DFT results

At the PBE0-D3(BJ) level, the gas-phase reaction CrO2(OH)2 → CrO2(OH) + OH shows a Cr-O bond distance to the departing ligand in the reactant complex of 1.742 Å, a total Wiberg-Mayer bond order to the dissociating ligand of 0.88, an inverse compliance constant of the breaking bond of 432 N/m, a sum of Bader atomic charges over the leaving ligand in the reactant of -0.44 e and a vertical electronic dissociation energy (unrelaxed fragments) of 359 kJ mol⁻¹.

At the PBE0-D3(BJ) level, the gas-phase reaction Cr(CO)5(thf) → Cr(CO)5 + THF (thf: tetrahydrofuran) shows a Cr-O bond distance to the departing ligand in the reactant complex of 2.174 Å, a total Wiberg-Mayer bond order to the dissociating ligand of 0.20, an inverse compliance constant of the breaking bond of 89 N/m, a sum of Bader atomic charges over the leaving ligand in the reactant of 0.06 e and a vertical electronic dissociation energy (unrelaxed fragments) of 107 kJ mol⁻¹.